compound & space group & system & functional & result \\
\hline
Cu$_{3}$Ag & Pmmn & - & PBEsol & average DOS within approximately ±0.2 eV of the Fermi level 0.330 states/eV per atom; Hill shear modulus 39.75 GPa; Hill Young's modulus E$_{H}$ 109.6 GPa; isotropic Poisson ratio (VRH) 0.378; polycrystalline longitudinal sound velocity 4.566 km/s; transverse acoustic velocity v$_{T}$ in polycrystalline form 2.020 km/s \\
NiAgCuAl & Pmmm & - & HSE06 & average DOS within approximately ±0.2 eV of the Fermi level 0.288 states/eV per atom; average band velocity magnitude at E$_{F}$ 8.935 10⁵ m/s \\
Y$_{2}$BiO$_{2}$ & I4/mmm & - & rMS-RPBEl & average DOS within approximately ±0.2 eV of the Fermi level 0.119 states/eV per atom \\
Rh$_{2}$Pd$_{3}$ & R-3m & uniaxial strain ε = +1.6% along [1-100] & TPSS & average DOS within approximately ±0.2 eV of the Fermi level 1.733 states/eV per atom \\
AuSi$_{4}$Sb$_{2}$ & C2/m & -1% equibiaxial strain in (001) & mBEEF & average DOS within approximately ±0.2 eV of the Fermi level 0.276 states/eV per atom \\
FePt$_{3}$Zn$_{2}$ & P4/mmm & - & WC & average DOS within approximately ±0.2 eV of the Fermi level 0.610 states/eV per atom; DOS spin polarization near E$_{F}$ -49.17 %; largest on-site spin moment 3.147 μB \\
Na2CuSnCl6 & R3 & - & r2SCAN-L & average DOS within approximately ±0.2 eV of the Fermi level 0.214 states/eV per atom \\
HfTe2 & P63mc & - & LDA & average DOS within approximately ±0.2 eV of the Fermi level 0.278 states/eV per atom \\